DFT results

| crystal | system | functional | remark | O 1s XPS binding energy shift (initial-state approximation) referenced to the mean of all O sites in the defect-free film [eV] | initial-state oxygen 1s core-electron binding energy minus that of the same atom without the defect [eV] |
|---|---|---|---|---|---|
| a-InZnO (In:Zn = 1:1) | O atom (bonded to 2 In and 2 Zn; 3.66 Å from the defect) at an O vacancy with one H 2.3 Å away (charge -1; as H on metal; the missing O was bonded to 1 In and 3 Zn; the metals nearest to the vacant site are In at 1.9 Å, Zn at 2.0 Å, Zn at 2.2 Å, Zn at 2.2 Å and In at 3.0 Å) | r²SCAN | not checked against measurements; a learned potential made the glass; it may ionize in a larger cell; metals trap two of the electrons, and in HSE06 such forms are almost never as stable as charge +1; without the cell's charged background, about 0.2 eV higher per unit of positive charge; with the core hole its sign may differ | 0.46 | 0.05 |
| a-InZnO (In:Zn = 1:2) | O atom (bonded to 1 In and 3 Zn; 3.94 Å from the defect) at interstitial H (charge -1; as H on metal; nearest metals Zn at 1.7 Å, Zn at 2.0 Å, In at 2.0 Å, In at 2.8 Å and Zn at 3.3 Å) | r²SCAN | not checked against measurements; a learned potential made the glass; it may ionize in a larger cell; usually not the lowest form at this charge; without the cell's charged background, about 0.2 eV higher per unit of positive charge; with the core hole its sign may differ | -0.39 | -0.12 |
| amorphous In-Ga-Zn-O (In:Ga:Zn = 10:1:1) | O atom (bonded to 2 In, 1 Ga and 1 Zn; 3.59 Å from the defect) at an O vacancy (charge 0; the missing O was bonded to 2 In and 1 Ga; nearest metals Ga at 1.5 Å, In at 1.6 Å, In at 2.3 Å, In at 3.2 Å and In at 3.5 Å) | r²SCAN | not checked against measurements; a learned potential made the glass; with the core hole its sign may differ | 0.52 | -0.02 |
| amorphous InGaZnO4 | O atom (bonded to 2 Ga and 1 Zn; 3.20 Å from the defect) at an O vacancy with one H 2.1 Å away (charge -1; as H on metal; the missing O was bonded to 1 Ga and 2 Zn; the metals nearest to the vacant site are Zn at 1.4 Å, Ga at 1.6 Å, Zn at 2.8 Å, Zn at 3.4 Å and Zn at 3.6 Å) | r²SCAN | not checked against measurements; a learned potential made the glass; metals trap two of the electrons, and in HSE06 such forms are almost never as stable as charge +1; without the cell's charged background, about 0.2 eV higher per unit of positive charge; with the core hole its sign may differ | 0.16 | 0.07 |
| amorphous In-Ga-Zn oxide (In:Ga:Zn = 5:1:6) | O atom (bonded to 4 In; 2.76 Å from the defect) at an O vacancy with one H 2.4 Å away (charge -1; as H on metal; the missing O was bonded to 1 In and 2 Zn; the metals nearest to the vacant site are Zn at 1.5 Å, Zn at 1.6 Å, In at 2.4 Å, Zn at 2.8 Å and Zn at 2.9 Å) | r²SCAN | not checked against measurements; a learned potential made the glass; it may ionize in a larger cell; metals trap two of the electrons, and in HSE06 such forms are almost never as stable as charge +1; without the cell's charged background, about 0.2 eV higher per unit of positive charge; with the core hole its sign may differ | 0.34 | 0.29 |
| amorphous Ga-Zn oxide (Ga:Zn = 1:1) | O atom (bonded to 2 Ga and 1 Zn; 3.41 Å from the defect) at interstitial H (charge +1; as a hydroxyl; nearest metals Ga at 2.4 Å, Zn at 2.6 Å, Zn at 2.9 Å, Ga at 3.2 Å and Zn at 3.2 Å) | r²SCAN | not checked against measurements; a learned potential made the glass; includes a lasting rearrangement of the glass; without the cell's charged background, about 0.2 eV higher per unit of positive charge; with the core hole its sign may differ | 0.29 | 0.38 |
| amorphous In-Ga-Zn-O (In:Ga:Zn = 1:1:2) | O atom (bonded to 1 In, 1 Ga and 2 Zn; to 1 In and 3 Zn without the defect; 2.39 Å from the defect) at an O vacancy (charge 0; the missing O was bonded to 2 In and 1 Ga; nearest metals Ga at 1.5 Å, In at 1.7 Å, In at 2.2 Å, Ga at 3.3 Å and Ga at 3.5 Å) | r²SCAN | not checked against measurements; a learned potential made the glass; with the core hole its sign may differ | 0.15 | -0.05 |
| amorphous In-Zn oxide (In:Zn = 2:1) | O atom (bonded to 3 In and 1 Zn; 3.85 Å from the defect) at interstitial H (charge -1; as a hydroxyl; nearest metals In at 2.2 Å, In at 2.5 Å, Zn at 2.5 Å, In at 2.9 Å and Zn at 3.2 Å) | r²SCAN | not checked against measurements; a learned potential made the glass; it may ionize in a larger cell; metals trap two of the electrons, and in HSE06 such forms are almost never as stable as charge +1; without the cell's charged background, about 0.2 eV higher per unit of positive charge; with the core hole its sign may differ | 0.41 | 0.17 |
| amorphous In-Ga-Zn oxide (In:Ga:Zn = 4:1:1) | O atom (bonded to 4 In; 2.47 Å from the defect) at interstitial H (charge -1; as H on metal; nearest metals Ga at 1.6 Å, In at 2.8 Å, In at 3.1 Å, In at 3.3 Å and Ga at 3.3 Å) | r²SCAN | not checked against measurements; a learned potential made the glass; usually not the lowest form at this charge; without the cell's charged background, about 0.2 eV higher per unit of positive charge; with the core hole its sign may differ | -0.85 | -0.06 |
| amorphous In-Ga-Zn-O (In:Ga:Zn = 2:3:1) | O atom (bonded to 1 In and 2 Ga; to 2 In and 1 Ga without the defect; 2.90 Å from the defect) at an O vacancy holding one H (charge -1; as H on metal; the missing O was bonded to 3 In; nearest metals In at 1.8 Å, In at 2.3 Å, In at 2.5 Å, Zn at 2.9 Å and Ga at 3.0 Å) | r²SCAN | not checked against measurements; a learned potential made the glass; metals trap two of the electrons, and in HSE06 such forms are almost never as stable as charge +1; without the cell's charged background, about 0.2 eV higher per unit of positive charge; with the core hole its sign may differ | -0.02 | 0.34 |
| amorphous-phase Ga2O3 | O atom (bonded to 3 Ga; 2.67 Å from the defect) at an O vacancy holding one H (charge +1; as H on metal; the missing O was bonded to 3 Ga; nearest metals Ga at 2.0 Å, Ga at 2.0 Å, Ga at 2.2 Å, Ga at 3.1 Å and Ga at 3.3 Å) | r²SCAN | not checked against measurements; a learned potential made the glass; without the cell's charged background, about 0.2 eV higher per unit of positive charge; with the core hole its sign may differ | 0.56 | 0.10 |
| a-GaZnO (Ga:Zn = 5:1) | O atom (bonded to 3 Ga; 2.63 Å from the defect) at interstitial H (charge -1; as H on metal; nearest metals Ga at 1.6 Å, Ga at 2.3 Å, Ga at 2.8 Å, Ga at 2.9 Å and Zn at 3.0 Å) | r²SCAN | not checked against measurements; a learned potential made the glass; usually not the lowest form at this charge; without the cell's charged background, about 0.2 eV higher per unit of positive charge; with the core hole its sign may differ | 0.56 | -0.20 |
| amorphous In-Ga oxide (In:Ga = 1:2) | O atom (bonded to 3 Ga; 3.67 Å from the defect) at an O vacancy holding one H (charge +1; as H on metal; the missing O was bonded to 1 In and 3 Ga; nearest metals Ga at 1.9 Å, Ga at 1.9 Å, Ga at 2.2 Å, In at 2.3 Å and Ga at 3.4 Å) | r²SCAN | not checked against measurements; a learned potential made the glass; without the cell's charged background, about 0.2 eV higher per unit of positive charge; with the core hole its sign may differ | 0.06 | -0.08 |
| amorphous In-Ga-Zn oxide (In:Ga:Zn = 2:1:3) | O atom (bonded to 3 Zn; 3.31 Å from the defect) at an O vacancy with one H 3.6 Å away (charge -1; as H on metal; the missing O was bonded to 1 In, 2 Ga and 1 Zn; the metals nearest to the vacant site are Ga at 1.3 Å, In at 1.7 Å, Zn at 2.7 Å, Ga at 3.1 Å and Zn at 3.3 Å) | r²SCAN | not checked against measurements; a learned potential made the glass; metals trap two of the electrons, and in HSE06 such forms are almost never as stable as charge +1; without the cell's charged background, about 0.2 eV higher per unit of positive charge; with the core hole its sign may differ | -0.39 | -0.23 |
| a-InGaO (In:Ga = 1:5) | O atom (bonded to 3 Ga; 3.53 Å from the defect) at interstitial H (charge -1; as a hydroxyl; nearest metals Ga at 2.2 Å, Ga at 2.3 Å, Ga at 2.3 Å, Ga at 2.6 Å and Ga at 2.7 Å) | r²SCAN | not checked against measurements; a learned potential made the glass; metals trap two of the electrons, and in HSE06 such forms are almost never as stable as charge +1; includes a lasting rearrangement of the glass; without the cell's charged background, about 0.2 eV higher per unit of positive charge; with the core hole its sign may differ | -0.54 | -0.04 |
| amorphous In-Ga-Zn oxide (In:Ga:Zn = 3:2:1) | O atom (bonded to 2 In and 1 Ga; 2.85 Å from the defect) at interstitial H (charge +1; as a hydroxyl; nearest metals Ga at 2.5 Å, In at 2.6 Å, In at 2.7 Å, In at 2.8 Å and In at 2.8 Å) | r²SCAN | not checked against measurements; a learned potential made the glass; without the cell's charged background, about 0.2 eV higher per unit of positive charge; with the core hole its sign may differ | -0.03 | 0.61 |